| Crystal | Space group | System | Theory | Remark | Result |
|---|---|---|---|---|---|
| HfZrO4 | P-1 | Pt-on-Hf substitution (Pt_Hf), ordered phase of the alloy | r²SCAN with HSE06 band edges | the carriers may be the host's own; a charge may not be stable | highest stable charge state 2 e |
| amorphous In-Ga-Zn oxide (In:Ga:Zn = 3:2:1) | - | In atom (bonded to 6 O at 2.12 to 2.30 Å), defect-free, quenched sample 7 | HSE06 on r²SCAN geometries | such values missed their lab check, which had only other elements; a learned potential made the glass | ¹¹⁵In NMR quadrupolar coupling parameter C_Q 177 MHz |
| Ru | P63/mmc | randomly placed Ge atoms on Ru sites, 3.1 per 100 lattice sites, atoms at rest, averaged over directions | PBEsol + Kubo-Greenwood | - | residual resistivity ρ_0 23.7 μΩ-cm; specific residual resistivity of the defects ρ_0/c 7.6 μΩ cm per % of sites |
| one Br atom on free-standing monolayer h-BN, six-atom hole of one ring | - | - | r²SCAN+rVV10 | r2SCAN+rVV10 missed the one such barrier measured; the atom falls into the opening, which then holds it; leaving the opening costs more | barrier to cross the sheet from the site where it first adsorbs 0.00 eV |